Compound & Symmetry & System & Method & Theoretical band gap [eV] & measured \\
\hline
wurtzite magnesium sulfide & No. 186 & (0001) plane strained biaxially by +1.6%, remaining dimensions unchanged & PBE0@PBE & 4.96 & - \\
wurtzite aluminum nitride & - & - & GLLB-SC & 6.29 & band gap 6.2 eV (adamantine, 300 K) \\
trigonal ordered Hf$_{0.5}$Ti$_{0.5}$Te$_{2}$ & No. 164 & - & HSEsol & 0.00 & - \\
HgZnSSe & P3m1 & on the lattice of CdZnSSe & revPBE & 0.00 & - \\
SiO2 & C2 & - & DFT-PBEsol & 5.66 & SiO2 (phase not stated): band gap 9.0 eV (indirect) \\
monoclinic ordered Cd$_{0.5}$Zn$_{0.5}$Cl$_{2}$ & No. 12 & applied [010]–[001] shear of +4.5% & optB86b-vdW & 3.57 & - \\
trigonal MgBrI & No. 156 & uniaxial strain ε = +0.8% along [11$\bar{2}$0] & GW (G0W0@PBE) & 4.84 & - \\
RuPb2TaO6 & Fm-3m & -2% biaxial strain in the (111) plane & DFT-PBE & 0.00 & - \\
NbSbBr & P3m1 & +1% biaxial strain in the (0001) plane, other dimensions held & AM05 & 0.00 & - \\
trigonal InAl$_{5}$N$_{6}$ & No. 157 & - & DFT-PBE & 2.93 & - \\
tetragonal ordered CsCl$_{0.5}$Br$_{0.5}$ & No. 123 & in the Tl$_{2}$ClBr lattice & DFT-PBE & 4.70 & - \\
monoclinic La$_{4}$S$_{5}$O & No. 8 & -3.6% equibiaxial strain in (001) & DFT-PBE & 2.03 & - \\
tetragonal Ba$_{2}$TiSnO$_{6}$ & No. 123 & -0.5% equibiaxial strain in (001) & DFT-PBE & 1.70 & - \\
cubic La$_{2}$Mn$_{2}$O$_{7}$ & No. 227 & in the Y$_{2}$Mn$_{2}$O$_{7}$ lattice & HSE03 & 2.62 & - \\
PbCdSe2 & I4/mcm & - & DFT-r2SCAN & 0.33 & - \\
cubic ZrNiGe & No. 216 & in the TiNiGe lattice & DFT-PBEsol & 0.83 & - \\